First-principles data

PtNb4 (100) [Fmmm], 5.2 Å thin film by r2SCAN → WF 3.9 eV
ScZr2Zn6, (10-10) film, about 13 Å thick ({11-20} on the underlying hexagonal axes), with Li for the outermost Zn by PBEsol → WF 4.0 eV
RhLa2As2 (11-20) [P63/mmc], 6.4 Å thin film by PBEsol → WF 3.6 eV
Sc4ZrRh5 [P4/mmm], (110) surface, 6.8 Å film by optB88-vdW → WF 4.3 eV
PdPt3 (0001) [P63/mmc], 9.3 Å thin film by HSE06 → WF 5.7 eV
HfTi3Bi2P2 [P3m1], (11-20) surface, 3.7 Å film by HSE06 → WF 4.5 eV
Ag6Al [I4/mmm], (101) surface, 8.7 Å film by LDA → WF 4.6 eV
Ir3Hf2Mg (101) [P4/mmm], 12.0 Å thin film by PBEsol → WF 3.8 eV
Al4Cu3Co (110) [P4/mmm], 6.2 Å thin film by HSE06 (remark: doubtful) → WF 4.6 eV
Mo4W4Nb3 (110) [C2/m], 8.9 Å thin film by r²SCAN+D3(BJ) → WF 4.4 eV
IrCo4Ag3 [P3m1], (11-20) surface, 5.3 Å film by HSE06 → WF 4.3 eV
TaZr2Ge2 (100) [P4/mbm], 6.9 Å thin film by MS-PBEl → WF 3.6 eV
L12 Rh3Sc (311), 3.5 Å thin film by r2SCAN → WF 4.0 eV
Ni8W (001) [I4/mmm], 5.3 Å thin film by PBEsol → WF 5.0 eV
Ge11C (100) [C2], 8.1 Å thin film by HSE06 (remark: doubtful) → WF 4.5 eV
Co2YGe2 (100) [I4/mmm], 7.8 Å thin film by PBEsol → WF 4.3 eV